DFT results

Mo2 S1 Se3 in Imm2, #44, neutral Mo vacancy defect (next to 4 S and 2 Se), calculated in a cell of 24 atoms by r2SCAN (remark: doubtful: the moment doesn't fit the electron count, so bands are partly filled on this k-mesh) → calculated gap between filled and empty levels 0.000 eV
Cd1 In1 O4 Sc1 in R3m, #160, Pb-for-In substitution, 1 out of 4 by HSE06 → calculated gap between filled and empty levels 0.000 eV
S3 Se1 W2 in P3m1, #156, P-for-S substitution (site 1 of 3), 16.7% P substitution by HSE03 (remark: doubtful: the step to a band edge, which was taken from another method's bands, may not hold here) → calculated gap between filled and empty levels 0.000 eV
Mg2Pd3O8 in P63mc, Au substituting for Pd, 1 in 6 by PBEsol → calculated gap between filled and empty levels 0.000 eV